Simulation summary

Task: estimate the SevenNet-l3i5 (machine-learned potential) result for SrY2H8 (space group P4/mmm).
Answer: volume per atom 15 A^3/atom

Task: estimate the LDA result for PdSnSe4 (space group C2/m) (relaxed from C2/m).
Answer: volume per atom 22 A^3/atom

Task: estimate the GGA-PBEsol result for Ag2ZnAlTe4 (space group C2).
Answer: volume per atom 29 A^3/atom

Task: estimate the LDA result for Fe4CoPd2Ni (space group I4/mmm) (+1.2% biaxial strain in the (001) plane).
Answer: volume per atom 12 A^3/atom

Task: estimate the rSCAN result for BaSrZr2O6 (space group Imm2) (+2% uniaxial strain along [100]).
Answer: volume per atom 15 A^3/atom

Q: What does SevenNet-l3i5 (machine-learned potential) give for InAl4P4N (space group Imm2)?
A: The volume per atom is 19 A^3/atom.

Q: What does PET-OMat-S (machine-learned potential) give for Mg3Cu2Zn2P4 (space group P-3m1)?
A: The volume per atom is 17 A^3/atom.

Q: What does r²SCAN give for NiIn5 (space group I4/mcm) (+0.75% biaxial strain in the (001) plane)?
A: The volume per atom is 22 A^3/atom.